compound, space group, experimental value, functional, theoretical VBM–CBM gap [eV]
Rb2Ac2HfS6, No. 12, -, HSE06, 3.42
Mg2Rh2In, Immm, -, r²SCAN, 0.00
Ag3Au13, Amm2, -, r²SCAN, 0.00
NaLi6TaO6, No. 166, -, HSE06, 5.50
Ca7Al13, No. 164, -, r²SCAN, 0.00
BiCmO2Cl2, No. 99, -, HSE06, 3.64
Sr4PdPt3, No. 25, -, r²SCAN, 0.00
LiBa4Tl3, No. 166, -, r²SCAN, 0.00
CdInPSe, R3m, -, HSE06, 1.36
HfTiO4, I41md, "HfTiO4 (orthorhombic, Pbcn): optical gap 3.42 eV (film, as deposited, indirect allowed transition, XPS Hf:Ti 0.48:0.52, optical absorption)", GW (G0W0 from r2SCAN), 4.15
BaAcSbTe, No. 160, -, HSE06, 1.04
ordered Cs0.4Na0.6Cl, No. 71, -, HSE06, 5.78
C7H7IN2O, No. 15, -, r2SCAN+rVV10, 3.03
Rb2KTl3Cl6, No. 12, -, HSE06, 4.60
KFeSe2, No. 15, -, HSE06, 1.98
RbCaCeBr6, No. 163, -, HSE06, 4.82
Ca3Cr2Ti3O12, No. 230, -, HSE06, 4.52
FeCoP2, No. 31, -, r²SCAN, 0.00
YbTiSbO6, No. 149, -, r²SCAN, 0.96
Pd(NH3)2(NO2)2, No. 2, -, HSE06, 3.77
ordered AuSe0.5S0.5, No. 8, -, HSE06, 0.57
K2Co(C2O4)2·6H2O, No. 14, -, HSE06, 4.49
Na3VO3S, No. 161, -, HSE06, 4.37
57R-SiC, R3m, "SiC (α, P63mc): band gap 3.0 eV (300 K)", HSE06, 2.73